First-principles data

| formula | case | method | remark | zero-point contribution to the precursor-state energy (referenced to the gas-phase molecule and pristine glass) [eV] | zero-point vibrational energy correction to the reaction energy (isolated molecule and bare glass as reactants) [eV] |
|---|---|---|---|---|---|
| amorphous hydrogenated silicon carbide (a-SiC:H) containing 42 at.% hydrogen (Si$_{40}$C$_{44}$H$_{60}$ model) | reaction Si-Si + H2 → Si-H + H-Si of one molecule with one Si-Si bond, at one representative 2.28 Å bond, attacked Si coordinated to 2 C and 2 Si, leaving Si coordinated to 3 C and 1 Si at 103°, 112° and 117° to that bond | r2SCAN+rVV10 | the glass is a bond-switching model | 0.07 | 0.21 |